Simulation summary

r²SCAN predicts that a gallium-on-silicon substitution (site 6 of 8) in GeSi₁₁ (space group Fmm2, no. 42) (site fraction 1/33) has a calculated widest gap near the Fermi level of 0.307 eV and a calculated gap between filled and empty levels of 0.000 eV. r²SCAN gives Pt substituting for Sn in rutile SnO2 (space group P42/mnm) (1 in 8) (remark: doubtful: two programs disagree under PBEsol) a calculated widest gap near the Fermi level of 1.482 eV and a calculated gap between filled and empty levels of 1.482 eV. When undoped SnO2 (P42/mnm) is measured, the band gap is 3.6 eV (bulk).